First-principles data

HSE06 hybrid DFT gives a Hf atom (bonded to 5 O at 1.90 to 2.10 Å; 4.5 Å from the defect's centre; 1.6 Å into the amorphous HfO2 from the interface) at an O vacancy with added H (charge +3; 0.3 Å into the amorphous HfO2 from the interface) in a stack of amorphous HfO2 on amorphous In3GaZn2O8 (remark: one small model of the interface; includes a wider rearrangement of the stack; atoms move off their sites; the passivant doesn't stay bonded at the defect) an IAO partial charge on Hf in the ground state of 1.54 e.

RPBE//rev-vdW-DF2 gives the surface reaction Si2Cl6(ad) → 2 SiCl3(ad) on the Si-terminated (011) face of IrSi (lattice constants b < a < c) (remark: not checked against measurements) a ΔE of reaction with adsorbates at infinite separation of -1.76 eV.

transition-state theory on rev-vdW-DF2//r²SCAN+rVV10 predicts that the reaction Hf(NMe2)4 → C8H23HfN4* + H* (by C-H scission; Hf(NMe2)4 = tetrakis(dimethylamido)hafnium) at a full inhibitor layer of acetic acid (bound by AcOH → C2H3O2* + ½ H2; 7.6 per nm²), less one molecule per cell, on bare Ru(0001) slab (lateral cell area 1.57 nm², under 10 Pa of gas) (remark: not checked against measurements; a product has no bond to the surface, and might desorb; an unconfirmed saddle; with estimated vibrations) has a decadic logarithm of the reverse reaction rate constant, k in s⁻¹, at 250 °C of 10.8.

ωB97M-V//r²SCAN+rVV10 gives the reaction N-H* + HfCp(NMe2)3 → N-Hf(C5H5)(NMe2)2* + HNMe2 (HfCp(NMe2)3 = (cyclopentadienyl)tris(dimethylamido)hafnium) at a full inhibitor layer of benzenethiol (bound by PhSH + NH2* → C6H5S* + NH3; 3.4 per nm²) on a-Si3N4 slab terminated by NH2 (4.3 nm⁻²) and NH (4.3 nm⁻²) (1.16 nm² supercell) (remark: not checked against measurements; from a constrained structure, not a true saddle; its edge-sharing tetrahedra may be unusually reactive; one patch of a glass that a learned potential made; the slab has a lower form) a ΔETS (vs. separated reactants) of 6.12 eV, an energy barrier with respect to the adsorbed state of 7.01 eV and an ETS(inhibited) − ETS(uninhibited), each at its best site of 6.66 eV.

HSE06 (relaxed in HSE06) gives low-density amorphous InGaZnO4 (4.75 g/cm³) with one O atom replaced by N (O site originally coordinated by Ga (1.86 Å) and three Zn (1.96, 2.00 and 2.07 Å)) (remark: a learned potential made the glass; not checked against measurements, and a related check on crystals missed; the RPA puts such levels lower in energy; one site in one model) a transition level ε(+/-) measured down from the CBM of 1.30 eV.

r²SCAN on r²SCAN+rVV10 geometries gives an N atom (in C6H17HfN2O; bonded to 2 C and Hf) of the adsorbed product of the step O-Hf(NEtMe)3* + H2O → O-Hf(NEtMe)2(OH)* + HNEtMe (earlier: Hf(NEtMe)4 binds at O-H and loses NEtMe as HNEtMe) on hydroxylated (-111) surface of monoclinic HfO2 with 2.3 terminal and 2.3 bridging OH groups per nm² (surface coverage 0.76 nm⁻²) (remark: the product may have lower forms) a Bader charge on N in the ground state of -1.32 e, a final-state Bader charge of N, including the core-hole charge of -1.21 e and an increase in the adsorbate's Bader electron population with the core hole (an overestimate of the charge transfer) of 0.20.

r2SCAN meta-GGA predicts that the 11 O atoms (those within 4 Å of the defect) at an O vacancy (charge +2; the missing O was bonded to 1 In and 3 Zn; nearest metals In at 2.1 Å, Zn at 2.3 Å, Zn at 2.5 Å, Zn at 2.8 Å and Ga at 3.4 Å) in amorphous oxide with a metal composition of In:Ga:Zn = 1:1:2 (remark: not checked against measurements; a learned potential made the glass; without the cell's charged background, about 0.2 eV higher per unit of positive charge) has a mean O 1s ΔBE (initial state, same atoms, defective minus defect-free) of 0.18 eV.

ωB97M-V/SMD//B3LYP-D4 with 12 explicit outer waters predicts that the aqueous equilibrium [Ga(H2O)6]³⁺ + C4H4O5²⁻ ⇌ [Ga(C4H4O5)(H2O)3]⁺ + 3 H2O (ligand, in any protonation state: L-malate) (remark: this method missed its lab check; the method's mean absolute error on like measurements is 1.8 log units) has a common logarithm of the equilibrium binding constant at 25 °C of 8.3 and a standard reaction free energy ΔG° at 25 °C of -47.6 kJ/mol.

scalar-relativistic r²SCAN gives an isolated He⁰–Se⁰ atom pair (zero of energy at infinitely separated atoms, lowest electronic state obtained) (remark: not checked against measurements) an interaction energy at a separation of 1.3 Å of 3.474 eV, an interaction energy at a separation of 1.4 Å of 2.638 eV, an interaction energy at a separation of 1.5 Å of 2.168 eV, an interaction energy at a separation of 1.6 Å of 1.912 eV, an interaction energy at a separation of 1.8 Å of 1.392 eV and an interaction energy at a separation of 2 Å of 0.734 eV.

r²SCAN+rVV10 gives the etch step (*O)3SiH + HF(g) + HF(g) → (*O)3SiF + HF(g) + H2(g) (HF replacing H, with a second HF as the proton's relay) on α-cristobalite SiO2(101) with 4.9 Si-H per nm² (1.63 nm² surface cell) a Si-F distance at the transition state (a bond that the reaction forms) of 1.86 Å, a F-H distance at the transition state (a bond that the reaction forms) of 1.13 Å, a H-H distance at the transition state (a bond that the reaction forms) of 0.95 Å, a F-H distance at the transition state (a bond that the reaction breaks, shorter of two) of 1.16 Å, a F-H distance at the transition state (a bond that the reaction breaks, longer of two) of 1.21 Å and a silicon–hydrogen separation in the transition state for the bond that breaks of 1.65 Å.

optB88-vdW//rev-vdW-DF2 predicts that the dissociation of adsorbed C2H6 into adsorbed C2H5 and H on the Al/Co-terminated CoAl(110) surface (remark: not checked against measurements) has a ΔE of reaction with adsorbates at infinite separation of -0.11 eV.

transition-state theory with Eckart tunneling on PW6B95-D3(BJ)//ωB97X-D3(BJ) gives the gas-phase protolysis Ir(EtCp)(cod) + N2H4 → Ir(NH2NH)(cod) + EtCpH (EtCpH: 1-ethylcyclopentadiene, cod: 1,5-cyclooctadiene) (remark: the same calculation in ωB97M-V missed its lab check on rates) a log10 rate constant (cm3 molecule-1 s-1, 100 °C, high-P limit) of -33.8, a log10 rate constant (cm3 molecule-1 s-1, 200 °C, high-P limit) of -29.8, a log10 rate constant (cm3 molecule-1 s-1, 300 °C, high-P limit) of -27.1 and a log10 rate constant (cm3 molecule-1 s-1, 400 °C, high-P limit) of -25.2.

optB88-vdW//rev-vdW-DF2 gives the dissociation of adsorbed CH3I into adsorbed CH3 and I on the Al/Sc-terminated Al3Sc(111) surface (remark: not checked against measurements) a ΔE of reaction with adsorbates at infinite separation of -1.53 eV.

rev-vdW-DF2 predicts that AlHI2/IrAl(110) with mixed Al/Ir termination (remark: a bond is so stretched that an adsorbate may be little more than its pieces; some starts fell apart, so it may be short-lived) has a zero-point energy change on adsorption (ΔZPE) of 0.03 eV, a net atoms-in-molecules (AIM) charge of the adsorbate of 0.47 e, a ΔΦ upon adsorption (1 adsorbate per 1.02 nm²) of 0.19 eV and a maximum harmonic vibrational wavenumber of the adsorbate of 1953 1/cm.

rev-vdW-DF2 gives the fragmentation Ta(CH3O)2(a) → Ta(CH3O)(a) + CH3O(a) on (10-11)-oriented ε-TaN with nitrogen termination a Ta-O separation at the saddle point for the dissociating bond of 3.16 Å, an abs(ν_imag) at the TS, rigid slab of 125 1/cm, a net charge on the adsorbate at the saddle point (Bader partitioning) of 0.28 e and an E_ZPE(TS) − E_ZPE(IS) of -0.04 eV.

HISS + transition-state theory with a kT/h prefactor gives a regular Si-N bond near the interface of Si2N2O on Si(001) (2.2 Å into the amorphous Si2N2O from interface 1, total charge 0, reaction: Si-N + HF → Si-F + H-N) (remark: one path at one site in one model; the bonds that change differ from those named; may include a change elsewhere in the stack; more than one step, with one saddle converged; not checked against measurements) a log10 of the ZPE-corrected forward rate constant in s⁻¹ at 125 °C of 5.8, a log10 of the ZPE-corrected forward rate constant in s⁻¹ at 400 °C of 8.9, a common logarithm of the zero-point-corrected back-reaction rate in s⁻¹ at 125 °C of -19.7 and a common logarithm of the zero-point-corrected back-reaction rate in s⁻¹ at 400 °C of -6.1.